Simulation summary

crystal  system  theory  remark  ⁷¹Ga quadrupole coupling C_Q (eQV_zz/h) [MHz]  η_Q
amorphous InGaZnO4 (cooled at 270 K/ps)  Ga atom (neighbours O at 1.78, 1.84, 1.92 and 1.93 Å; nearest metal Ga at 2.73 Å; 2.01 Å from the defect) at an O vacancy (charge +2; the missing O was bonded to 1 Ga and 2 Zn; nearest metals Ga at 2.0 Å, Ga at 3.0 Å, Zn at 3.0 Å, Zn at 3.0 Å and Ga at 3.1 Å)  HSE06 on r²SCAN geometries  such values missed their lab check; a learned potential made the glass; includes a lasting rearrangement of the glass  28.5  0.69